Simulation summary

With TM, we obtain for NbTi3 (Pmmn, no. 59) (+2.25% shear strain between [100] and [010]) a density of states within about 0.2 eV of the Fermi energy of 1.282 states/eV per atom. Calculations on SnSSe (Pmn21) with HSE06+D3 yield a volume of 25.1 Å^3/atom. With PET-MAD-S 1.6 (machine-learned potential), we obtain for CSn13 (I-4m2, no. 119) (at 4 GPa) a volume of 29.8 Å^3/atom. Calculations on Br2I2K2Te (Pmmn, no. 59) with r²SCAN yield a volume of 40.6 Å^3/atom.